First-principles data

We ran r2SCAN meta-GGA on HfCuGa in P-6m2 and found that its plasma frequency is 2.89 eV, its rms Fermi velocity is 5.08 ×10⁵ m/s, its resistivity times mean free path is 31.9 ×10⁻¹⁶ Ω m², its lowest plasma frequency is 2.05 eV, its highest plasma frequency is 3.22 eV and its resistivity times mean free path along best axis is 26.4 ×10⁻¹⁶ Ω m².

When Ni3PdZn4 in R-3m is calculated with r2SCAN meta-GGA, the plasma frequency is 6.10 eV, the rms Fermi velocity is 5.68 ×10⁵ m/s, the resistivity times mean free path is 8.98 ×10⁻¹⁶ Ω m², the lowest plasma frequency is 6.03 eV, the highest plasma frequency is 6.24 eV and the resistivity times mean free path along best axis is 8.89 ×10⁻¹⁶ Ω m².

We ran r2SCAN meta-GGA on YNi5Ge3 in Pnma and found that its plasma frequency is 2.68 eV, its rms Fermi velocity is 2.95 ×10⁵ m/s, its resistivity times mean free path is 21.5 ×10⁻¹⁶ Ω m², its lowest plasma frequency is 1.90 eV, its highest plasma frequency is 3.62 eV and its resistivity times mean free path along best axis is 12.3 ×10⁻¹⁶ Ω m².

We ran r2SCAN meta-GGA on Hf2ZrGa4 in I4/mmm and found that its plasma frequency is 4.27 eV, its rms Fermi velocity is 5.11 ×10⁵ m/s, its resistivity times mean free path is 14.5 ×10⁻¹⁶ Ω m², its lowest plasma frequency is 3.76 eV, its highest plasma frequency is 5.15 eV and its resistivity times mean free path along best axis is 10.8 ×10⁻¹⁶ Ω m².

When CaTa6C3S6 in C2/m is calculated with r2SCAN meta-GGA, the plasma frequency is 3.93 eV, the rms Fermi velocity is 6.65 ×10⁵ m/s, the resistivity times mean free path is 22.2 ×10⁻¹⁶ Ω m², the lowest plasma frequency is 0.50 eV, the highest plasma frequency is 4.81 eV and the resistivity times mean free path along best axis is 14.9 ×10⁻¹⁶ Ω m².

We ran r2SCAN meta-GGA on AgBa2NiZn6 in Fm-3m and found that its plasma frequency is 3.93 eV, its rms Fermi velocity is 4.95 ×10⁵ m/s and its resistivity times mean free path is 17.2 ×10⁻¹⁶ Ω m².

We ran r2SCAN meta-GGA on C3HfTi2 in P-3m1 and found that its plasma frequency is 3.75 eV, its rms Fermi velocity is 6.77 ×10⁵ m/s, its resistivity times mean free path is 24.6 ×10⁻¹⁶ Ω m², its lowest plasma frequency is 3.72 eV, its highest plasma frequency is 3.81 eV and its resistivity times mean free path along best axis is 23.5 ×10⁻¹⁶ Ω m².

When Ta2VW in Fm-3m is calculated with r2SCAN meta-GGA, the plasma frequency is 4.88 eV, the rms Fermi velocity is 4.62 ×10⁵ m/s and the resistivity times mean free path is 10.8 ×10⁻¹⁶ Ω m².